Calculated properties

- amorphous ternary oxide containing indium and zinc in a mole ratio of 1 to 5, Zn atom (bonded to 4 O; 1.70 Å from the defect) at an O vacancy (charge +2; the missing O was bonded to 4 Zn; nearest metals Zn at 1.7 Å, Zn at 2.4 Å, Zn at 2.7 Å, Zn at 2.9 Å and In at 3.1 Å): LAK on r2SCAN geometries (remark: such values missed their lab check; a learned potential made the glass; includes a lasting rearrangement of the glass) quadrupole coupling C_Q of ⁶⁷Zn 42.6 MHz
- amorphous ternary oxide containing indium and zinc in a mole ratio of 1 to 3, Zn atom (bonded to 4 O; 2.87 Å from the defect) at interstitial H (charge +1; as a hydroxyl; nearest metals Zn at 2.2 Å, Zn at 2.5 Å, In at 2.7 Å, In at 2.8 Å and Zn at 2.8 Å): LAK on r2SCAN geometries (remark: such values missed their lab check; a learned potential made the glass) quadrupole coupling C_Q of ⁶⁷Zn -18.3 MHz
- amorphous Ga-Zn oxide (Ga:Zn = 1:2), Zn atom (bonded to 4 O; to 5 O without the defect; 3.59 Å from the defect) at an O vacancy holding two H (charge 0; as two H on metals; the missing O was bonded to 1 Ga and 3 Zn; nearest metals Ga at 1.7 Å, Zn at 2.2 Å, Zn at 2.4 Å, Zn at 2.5 Å and Zn at 3.3 Å): HSE06 on r2SCAN geometries (remark: such values missed their lab check; a learned potential made the glass; includes a lasting rearrangement of the glass) quadrupole coupling C_Q of ⁶⁷Zn -19.4 MHz
- amorphous ternary oxide containing gallium and zinc in a mole ratio of 1 to 1, Zn atom (neighbours O at 1.96, 1.97, 2.04 and 2.05 Å; nearest metal Zn at 2.65 Å; 3.93 Å from the defect) at an O vacancy (charge +2; the missing O was bonded to 2 Ga and 1 Zn; nearest metals Ga at 3.0 Å, Zn at 3.0 Å, Ga at 3.0 Å, Ga at 3.0 Å and Ga at 3.7 Å): HSE06 on r2SCAN geometries (remark: such values missed their lab check; a learned potential made the glass; includes a lasting rearrangement of the glass) quadrupole coupling C_Q of ⁶⁷Zn -17.8 MHz, field-gradient asymmetry η 0.74
- amorphous ternary oxide containing gallium and zinc in a mole ratio of 2 to 1, Zn atom (bonded to 4 O; 3.88 Å from the defect) at an O vacancy holding one H (charge -1; as H on metal; the missing O was bonded to 3 Ga; nearest metals Ga at 1.2 Å, Ga at 1.8 Å, Ga at 2.8 Å, Ga at 2.9 Å and Zn at 3.5 Å): HSE06 on r2SCAN geometries (remark: such values missed their lab check; a learned potential made the glass; metals trap two of the electrons) quadrupole coupling C_Q of ⁶⁷Zn -19.8 MHz
- amorphous In-Zn oxide (In:Zn = 1:2), Zn atom (bonded to 4 O; 2.84 Å from the defect) at an O vacancy holding two H (charge +2; as one H on metal and a hydroxyl; the missing O was bonded to 2 In and 2 Zn; nearest metals Zn at 1.9 Å, In at 2.4 Å, Zn at 2.7 Å, In at 2.7 Å and Zn at 3.1 Å): HSE06 on r2SCAN geometries (remark: such values missed their lab check; a learned potential made the glass) quadrupole coupling C_Q of ⁶⁷Zn 19.7 MHz
- amorphous phase of In-Ga-Zn-O with 2:1:3 cation stoichiometry, Zn atom (bonded to 4 O; 2.55 Å from the defect) (the higher in coupling of 2 such) at interstitial H (charge -1; as a hydroxyl; nearest metals Zn at 2.6 Å, Zn at 2.6 Å, In at 2.6 Å, In at 2.8 Å and In at 2.8 Å): LAK on r2SCAN geometries (remark: such values missed their lab check; a learned potential made the glass; it may ionize in a larger cell; metals trap two of the electrons, and in HSE06 such forms are almost never as stable as charge +1; includes a lasting rearrangement of the glass) quadrupole coupling C_Q of ⁶⁷Zn 22.3 MHz
- amorphous ternary oxide containing gallium and zinc in a mole ratio of 1 to 5, Zn atom (bonded to 4 O; 3.40 Å from the defect) at an O vacancy (charge +2; the missing O was bonded to 4 Zn; nearest metals Zn at 2.1 Å, Zn at 2.4 Å, Zn at 2.5 Å, Zn at 2.5 Å and Zn at 3.0 Å): LAK on r2SCAN geometries (remark: such values missed their lab check; a learned potential made the glass) quadrupole coupling C_Q of ⁶⁷Zn -17.1 MHz